First-principles data

When Ti₂Ta₂SSe₇ (P3m1) is calculated with OFR2, the computed VBM–CBM gap is 0.00 eV. When SiS2 (I4/mcm) (on the lattice of SiSe2) is calculated with HSE06+D3, the computed VBM–CBM gap is 4.26 eV.